With PBEsol, we obtain for intermetallic RhAg3Cu4 (space group I4/mmm, tetragonal) a lowest optical phonon at the zone centre (negative if imaginary) of 108.2 cm⁻¹.